compound	symmetry	functional	calculated Eg^dir (G0W0+SOC) [eV]	calculated ΔEg (direct minus fundamental, SOC-corrected G0W0) [eV]
cation-ordered wurtzite WZn3N4	-	G0W0 from r2SCAN (with r2SCAN's spin-orbit coupling added)	4.03	0.24
Ca2ZnSn2O7	Cmc21	G0W0 from r2SCAN (with r2SCAN's spin-orbit coupling added)	4.34	0.02